Computed values

Compound; Symmetry; Method; Remark; Bulk modulus B [GPa]
Mn3Ni2; P4/mmm; DFT-PBEsol; doubtful; 170